Simulation summary

Ni12Sn3Sb (nickel tin antimonide) (P4/mmm); r2SCAN; unscreened intraband plasma energy 2.19 eV; unscreened plasma energy (minimum over polarisation directions) 1.91 eV; lowest volume plasmon energy Ep 16.61 eV; negative of the ratio of the real to the imaginary part of the permittivity at 633 nm 0.68; solar absorptivity of the opaque material 35 %; T_vis of a 10 nm film 28 %
Sc-Mg-Rh compound ScMgRh (I4mm); r2SCAN; unscreened intraband plasma energy 1.93 eV; unscreened plasma energy (minimum over polarisation directions) 1.79 eV; lowest volume plasmon energy Ep 11.86 eV; solar absorptivity of the opaque material 44 %; T_vis of a 10 nm film 35 %; width of the hyperbolic frequency range 0.00 eV
La-Ag-In compound LaAg3In2 (Cmmm); r2SCAN; unscreened intraband plasma energy 5.11 eV; unscreened plasma energy (minimum over polarisation directions) 4.76 eV; lowest volume plasmon energy Ep 10.81 eV; negative of the ratio of the real to the imaginary part of the permittivity at 633 nm 0.47; solar absorptivity of the opaque material 38 %; T_vis of a 10 nm film 31 %
digenite (Cu9S5); r2SCAN; unscreened intraband plasma energy 2.20 eV; unscreened plasma energy (minimum over polarisation directions) 1.41 eV; lowest volume plasmon energy Ep 1.08 eV; optical transparency window width ΔE above the plasmon 0.00 eV; solar absorptivity of the opaque material 69 %; T_vis of a 10 nm film 49 %
Sc2Ni6C (scandium nickel carbide) (Fm-3m); r2SCAN; unscreened intraband plasma energy 2.53 eV; lowest volume plasmon energy Ep 14.58 eV; negative of the ratio of the real to the imaginary part of the permittivity at 633 nm 0.01; solar absorptivity of the opaque material 45 %; T_vis of a 10 nm film 26 %; absorptive part ε2 of the interband dielectric function averaged from 800 to 2500 nm 36
Mg-Ta-Sn compound MgTaSn (P4/nmm); r2SCAN; unscreened intraband plasma energy 4.02 eV; unscreened plasma energy (minimum over polarisation directions) 1.93 eV; lowest volume plasmon energy Ep 16.45 eV; solar absorptivity of the opaque material 52 %; T_vis of a 10 nm film 24 %; width of the hyperbolic frequency range 0.11 eV
AgBi2S4 (silver bismuth sulfide) (Fd-3m); r2SCAN+rVV10; unscreened intraband plasma energy 1.53 eV; lowest volume plasmon energy Ep 6.74 eV; solar absorptivity of the opaque material 69 %; T_vis of a 10 nm film 50 %; absorptive part ε2 of the interband dielectric function averaged from 800 to 2500 nm 4.5
Nb3SiS6 (P6322); r2SCAN; unscreened intraband plasma energy 2.60 eV; unscreened plasma energy (minimum over polarisation directions) 1.91 eV; lowest volume plasmon energy Ep 21.47 eV; solar absorptivity of the opaque material 62 %; T_vis of a 10 nm film 25 %; width of the hyperbolic frequency range 0.00 eV
Rh3PdSi2 (rhodium palladium silicide) (Pmc21); r2SCAN; unscreened intraband plasma energy 3.21 eV; unscreened plasma energy (minimum over polarisation directions) 2.56 eV; lowest volume plasmon energy Ep 19.42 eV; solar absorptivity of the opaque material 42 %; T_vis of a 10 nm film 24 %; width of the hyperbolic frequency range 0.00 eV
Ca-Pd-Al compound CaPdAl4 (Cmcm); r2SCAN; unscreened intraband plasma energy 5.34 eV; unscreened plasma energy (minimum over polarisation directions) 3.96 eV; lowest volume plasmon energy Ep 14.46 eV; negative of the ratio of the real to the imaginary part of the permittivity at 633 nm 0.27; solar absorptivity of the opaque material 33 %; T_vis of a 10 nm film 20 %
La2RhIrP2O2 (P-4m2); r2SCAN; unscreened intraband plasma energy 3.28 eV; unscreened plasma energy (minimum over polarisation directions) 0.24 eV; lowest volume plasmon energy Ep 15.49 eV; solar absorptivity of the opaque material 63 %; T_vis of a 10 nm film 45 %; width of the hyperbolic frequency range 0.57 eV
Zr4Ni2S (zirconium nickel sulfide) (C2/m); r2SCAN; unscreened intraband plasma energy 3.31 eV; unscreened plasma energy (minimum over polarisation directions) 2.45 eV; lowest volume plasmon energy Ep 17.16 eV; negative of the ratio of the real to the imaginary part of the permittivity at 633 nm 0.10; solar absorptivity of the opaque material 44 %; T_vis of a 10 nm film 26 %